Calculated properties

- bare W(110), reaction [C2H3O2]* + HfCp2Cl2 → Cl* + [C2H3O2]Hf(C5H5)2Cl* (HfCp2Cl2 = dichlorobis(cyclopentadienyl)hafnium) at a full inhibitor layer of acetic acid (bound by AcOH → C2H3O2* + ½ H2; 7.4 per nm²), 1.48 nm² cell, gas at 10 Pa: transition-state theory on rev-vdW-DF2//r2SCAN+rVV10 (remark: not checked against measurements; from a constrained structure, not a true saddle; with estimated vibrations) E_a(from adsorbed state, 250 °C) in the Arrhenius rate law 5.52 eV, base-10 logarithm of the unimolecular rate constant from the adsorbed state in s⁻¹ at 250 °C -41.2, log10 of the reaction probability per impingement at T = 250 °C -55.5
- second intermediate along the pathway by which HCl breaks the Ga–P bond of Ga(OH)2(H2O)-PH2 (a cluster representing GaP) in water, 3 further explicit waters, etchant at 1 mol/L, its parts already together, a path on which the metal first binds the new group; at this point: with the bond whole and a new group other than water on the metal: ωB97M-V/SMD//B3LYP-D4 WBI(Ga–P_leaving) 0.46, net atomic charge of the gallium centre from intrinsic atomic orbitals 1.06 e, IAO charge on the leaving P 0.24 e, WBI of the newly formed Ga–Cl bond 0.78
- H/GaN(0001) (adsorbed H outside the reacting site, 1 Sc atom in the nearest like top-layer site not bonded to it), reaction NH2* + H* → NH3(g) (recombinative desorption) at two neighbouring top atoms (Ga-NH2 and Ga-H), three out of four top-layer atoms carry H, 1.05 nm² simulation cell: rev-vdW-DF2//r2SCAN+rVV10 (remark: not checked against measurements; the surface rearranged as it relaxed) ΔE_rxn (separated products) 2.63 eV, energy change of reaction up to the adsorbed products 1.73 eV, energy required to desorb the gaseous product 0.89 eV
- In-Zn-O in the amorphous phase (In:Zn at. ratio 1:3), O atom (bonded to 2 In and 2 Zn; 3.69 Å from the defect) at an O vacancy holding one H (charge +1; as H on metal; the missing O was bonded to 4 Zn; nearest metals Zn at 1.7 Å, Zn at 2.0 Å, Zn at 2.4 Å, Zn at 2.6 Å and Zn at 3.4 Å): r2SCAN (remark: such values missed their lab check; a learned potential made the glass; includes a lasting rearrangement of the glass) oxygen-17 quadrupolar coupling C_Q 1.99 MHz, quadrupole asymmetry parameter η 0.29
- the reaction Al(EtCp)Cl2* → AlCl2* + (EtCp)* on Al/Ni-terminated NiAl(110): rev-vdW-DF2 (remark: the saddle has no imaginary mode on a rigid slab) Al-C bond length in the transition state (breaking bond) 3.02 Å, net QTAIM charge on the adsorbate in the transition state -0.24 e, ZPE correction to E_a,fwd -0.03 eV
- amorphous mixed oxide of indium, gallium and zinc in the atomic proportions 1:2:1, In atom (with a share of the trapped electrons; neighbours O at 2.22, 2.23 and 2.45 Å; nearest metal Ga at 2.95 Å; 2.9 Å from the defect) at interstitial H (charge -1; as a hydroxyl; nearest metals Ga at 2.3 Å, In at 2.5 Å, Ga at 2.6 Å, In at 2.8 Å and Ga at 2.9 Å): LAK ΔSCF on r2SCAN geometries (remark: not checked against measurements; a learned potential made the glass; it may ionize in a larger cell; metals trap two of the electrons, and in HSE06 such forms are almost never as stable as charge +1; includes a lasting rearrangement of the glass; without the cell's charged background, about 0.2 eV higher per unit of positive charge) ΔBE(In 3d) relative to the In mean in the defect-free film -0.90 eV
- lone nickel atom on a free-standing one-layer 1H-WSe2 membrane with one vacant Se column (two Se atoms missing), as-landed position, N_sheet = 79 with PBC: r2SCAN+rVV10 HOMO level, with the atom-side vacuum level as zero -5.26 eV, absolute LUMO level on the vacuum scale, atom side -3.94 eV
- Al2Mg [I4_1/amd]: r2SCAN (remark: not checked against measurements) open Fermi surface sheets as a percentage of total Fermi surface area 78 %, closed electron pocket share of the Fermi surface area 7 %, fraction of the total Fermi surface area in closed hole pockets 13 %